When magnesium heptaboride (Imma) is calculated with r²SCAN with the gap of HSE06, with independent particles, the n_max at 1550 nm is 2.98.

When SrZrTeO6 (P312) is calculated with HSE06, the formation energy is -2.4 eV per atom.

We ran r2SCAN on Be2VN3 (Cc) and found that its mean atomic volume is 9 Å3/atom.

When Cd8SbAsP2I4 (P1) is calculated with r²SCAN+rVV10, the theoretical lowest direct bandgap is 1.31 eV.

We ran HSE06 on SrCaSn2O6 (Pmc21) and found that its mean atomic volume is 13 Å3/atom.

When Ag2CuTaTe4 (P-42m) (temperature: 600, bands: hse06, carriers: holes, doping: 19) is calculated with strained cells' levels (r²SCAN, without spin-orbit coupling), the valence-band deformation potential is 1.2 eV.

We ran HSE06 on K2HfO3 (Cmc21) and found that its wavenumber of the most intense infrared band (HSE06) is 371 cm^-1, its HSE06 IIR of the most intense line is 1121 km/mol per formula unit, its ΣI_IR/V (all modes, HSE06) is 27.32 km/mol per Å³, its HSE06 IR intensity ratio I_max/ΣI is 38 % and its highest Γ-point phonon frequency without LO–TO splitting (HSE06) is 736 cm^-1.

When AuGeSiP3 (Cc) is calculated with r²SCAN+rVV10, the G is 49 GPa and the tensile modulus is 126 GPa.